DFT results

Crystal	Symmetry	measured	Functional	Remark	Calculated band gap [eV]
Rb3SmSb2	Ibam	-	HSE06	4f levels left out	1.47
La2PdIrO6	Pbca, no. 61	-	r2SCAN	-	0.71
CuP2O6	C2/c, no. 15	-	HSE06	-	4.61
Co2FeAl	Fm-3m, no. 225	-	r2SCAN	-	0.00
Li2SrCr2Se5	P6_3/mmc, no. 194	-	r2SCAN	-	0.00
CdGaAsS	R3m, no. 160	-	r2SCAN	-	1.00
BiSnF5	P2_1/c, no. 14	-	r2SCAN+rVV10	-	3.30
GdCu3O3	P2/c, no. 13	-	r2SCAN	-	0.63
VO	Cmcm	-	r2SCAN+U	-	2.43
YCu3GaTc3O12	R-3	-	r2SCAN+U	-	0.66
perovskite CeTaN3	Pnma, no. 62	-	r2SCANh	-	1.11
SrO	I-43d	SrO (rock-salt, Fm-3m): band gap = 5.9 eV	DD-r2SCANH with spin-orbit coupling	-	5.06
CmSI	Pmmn, no. 59	-	HSE06	-	3.45
Ba3Cu2Ga	Cmcm	-	r2SCAN	-	0.00
CoRh3O6	Pnma, no. 62	-	r2SCAN+U	-	0.00
Pt2Au2ZrO5	Pmn2_1, no. 31	-	r2SCAN	-	0.15